{"compound": "AgCuAu2Na12O8", "space_group": "#38", "method": "r2SCAN meta-GGA", "formation energy referenced to the Cmmm phases of Na6AuCuO4 and Na6AuAgO4 [meV atom⁻¹]": 1.232}